| Formula | System | Theory | Remark | Ru 3d5/2 binding energy (referenced to the Fermi level, calibrated to one measured line) [eV] | Ru 3d5/2 core-level shift with respect to the substrate line [eV] |
|---|---|---|---|---|---|
| bare Ru(0001) | surface Ru atom (bonded to 9 Ru, and to 2 C and N of the adsorbate; 0.1 Å below the adsorbate-free surface's top heavy atom) beside intact adsorbed benzotriazole, coverage 0.99 per nm² | PBEsol ΔSCF on r²SCAN+rVV10 geometries | its lab check passed, but had no case like this | 279.66 | -0.33 |